Computed values

Q: What does hybrid DFT (HSE06) give for interstitial-type O defect near the boundary of non-crystalline Al₂O₃ on non-crystalline InGa₃Zn₂O₈ (on the a-InGa₃Zn₂O₈ side, 0.2 Å from interface 1, bonds: 1 O at charge +2, 2 Ga and 2 Zn at charge -2) (remark: one site in one model; this method missed its lab check)?
A: The 17O isotropic hyperfine interaction at the main spin-bearing atom, charge state +2 is -42.9 MHz.

Q: What does hybrid DFT (HSE06) give for an interstitial O atom close to the interface of a-Al₂O₃ with bixbyite-type In₂O₃(001) (0.0 Å into the amorphous Al2O3 from interface 2, bonded to 2 Al + 1 O at charge +2, bonded to 4 In at charge -2) (remark: one site in one model; this method missed its lab check)?
A: The 17O isotropic hyperfine interaction at the main spin-bearing atom, charge state +1 is -59.4 MHz.

Q: What does hybrid DFT (HSE06) give for interstitial-type O defect near the boundary of non-crystalline HfO₂ on non-crystalline InGa₃Zn₂O₈ (0.3 Å into amorphous InGa₃Zn₂O₈ from interface 1, bonded to 1 O + 2 Zn at charge +1 and to 2 Hf + 2 Zn at charge -2) (remark: one site in one model; this method missed its lab check)?
A: The 17O isotropic hyperfine interaction at the main spin-bearing atom, charge state +1 is -49.9 MHz.